1. SiIN(CH₃)₂* → N(CH₃)₂* + SiI* on the Si-terminated ZrSi₂(021) surface (c < a < b): harmonic transition-state theory on optB88-vdW//rev-vdW-DF2 (remark: the same calculation in rev-vdW-DF2 missed its lab check on barriers) 200 °C forward rate constant, log10(k/s⁻¹) 7.4, 300 °C forward rate constant, log10(k/s⁻¹) 8.1, 400 °C forward rate constant, log10(k/s⁻¹) 8.7, log10(k_rev/s⁻¹) at 300 °C, per site at unit coverages 3.7
2. dissociation of adsorbed Al(N(CH₃)₂)I2 into adsorbed Al(N(CH₃)₂)I and I on Al/Sc-terminated Al₃Sc(111): r2SCAN+rVV10//rev-vdW-DF2 (remark: the same calculation in rev-vdW-DF2 missed its lab check) forward barrier Ea,fwd, referenced to the adsorbed reactant 0.15 eV, ETS − E(gas-phase reactant) -2.26 eV
3. gas-phase dissociative electron attachment e⁻ + SiH3Ph → SiH3 + Ph⁻: CCSD(T)//ωB97X-D3(BJ) (remark: not checked against measurements) minimum energy thermochemically required for the reaction at 0 K 3.04 eV
4. CuAl₂ [I4/mcm, no. 140], P interstitial migration: PBEsol on rescaled r2SCAN geometries (remark: not checked against measurements) migration barrier for 3D diffusion without ZPE correction 1.29 eV, 3D diffusion barrier with r2SCAN zero-point correction 1.28 eV